First-principles data

| Crystal | Space group | System | Method | Remark | Result |
|---|---|---|---|---|---|
| cubic Sc3SiC | No. 221 | neutral C vacancy (VC), 35-atom cell | r2SCAN meta-GGA | - | average DOS within approximately ±0.4 eV of the Fermi level 0.578 states/eV per atom |
| trigonal In3B3P5As | No. 156 | Cd on the In site (CdIn) (site 2 of 3), 1 in 9 | DFT (PBEsol) | - | average DOS within approximately ±0.4 eV of the Fermi level 0.158 states/eV per atom |
| tetragonal NiRhP | No. 129 | Cu on the Ni site (CuNi), 1 in 8 | DFT-LDA | doubtful | average DOS within approximately ±0.4 eV of the Fermi level 0.245 states/eV per atom |
| L12 Ni3Mn | No. 221 | Mg on the Mn site (MgMn), 25% Mg | DFT-LDA | - | average DOS within approximately ±0.4 eV of the Fermi level 1.259 states/eV per atom; spin polarisation of the electronic states near the Fermi level 27.42 %; total magnetization of the cell 11.24 μ_B; largest single-site spin moment (m_max) 2.521 μ_B |